crystal  space group  case  method  remark  calculated band gap [eV]  observed
Sb6S2Se2Te5  C2/m  -  GAM  -  0.32  -
Fr2Se3(110)  Cmc21  slab thickness = 6.5 Å  HSE06  -  2.37  -
CrAu4  I4/m  -  r2SCAN  -  0.00  -
Ba2HgSb2  Cmc21  (100) surface, 9.7 Å film  HSE06  -  1.35  -
MgPt2Al(100)  I4/mmm  slab thickness = 10.2 Å  r²SCAN+rVV10  -  0.00  -
Sr2PdZn  R3m  -  HSE06  -  0.00  -
LiTlCl4  C2/m  isolated sheet, 3-layer slab  TASK  -  3.24  -
Ni2B(001)  Pnma  slab thickness = 6.2 Å  HSE12  -  0.00  bulk Ni2B (I4/mcm): band gap = 0 eV (metallic, no gap)
Ta2Mo3  P4/mmm  (110) surface, 4.5 Å film  HSE06  -  0.00  -
Cu4Si  I4/m  -  LDA  -  0.00  -
ScCoBN(100)  P4/nmm  slab thickness = 9.9 Å  HSE06  -  0.00  -
Co8N  Fm-3m  -  PBEsol+SOC  -  0.00  -
CdGa4Bi4S  R3m  -  r²SCAN+D4  -  0.00  -
Ti3GaC  Cmcm  -  HSE06  -  0.00  -
Zr8CuNiGa2  P422  -  PBEsol  -  0.00  -
Cu2CdSiS4  I-42m  -  r2SCAN  -  1.40  Cu2CdSiS4 (wurtz-stannite, Pmn21): band gap = 2.45 eV (300 K, indirect)
Sn5As4P  I4/mmm  (001) surface, 14.2 Å film  PBEsol  -  0.00  -
TaCo2Al  Fm-3m  (110) surface, 4.2 Å film  PBEsol+SOC  -  0.00  -
Ba3Au2Ge4  -  slab model of the (001) surface, thickness ≈ 9 Å, indices referred to the ordered cell, La substituted for the outermost Ba  HSE06  -  0.00  -
GeC  P-6m2  -  vdW-DF2  -  1.03  -
AlB2N2P  I-4m2  -  HSE06  -  2.15  -
TiMo2Al(110)  F-43m  slab thickness = 4.4 Å  HSE06  -  0.00  -
CaCuPtGe2  I-4m2  -  PBEsol  -  0.00  -
Y2InN(001)  Cmcm  slab thickness = 7.2 Å  HSE06  -  0.00  -
AcHO2(100)  P21  slab thickness = 8.5 Å  HISS  -  4.84  -
MgHgI2  R-3m  (11-20) surface, 12.3 Å film  sX-LDA  -  1.37  -
AgAl3(100)  P4/nmm  slab thickness = 12.9 Å  HSE06  -  0.00  -
Nb4CoAs(101)  P4/mcc  slab thickness = 5.9 Å  HSE06  -  0.00  -
SbSe2  P-3m1  -  rev-vdW-DF2  -  0.00  -
Mg2HgZn2Se5  I-4m2  (100) surface, 8.3 Å film  HSE06  -  2.23  -
Fr2RbNbTe4(100)  I-42m  slab thickness = 18.4 Å  HSEsol  doubtful: the cells may differ in a second way, such as a distortion that only some of them made, so their differences needn't come from the stated change  1.82  -
Pt3Sb2  Ibam  (110) surface, 11.1 Å film  rev-vdW-DF2  -  0.00  -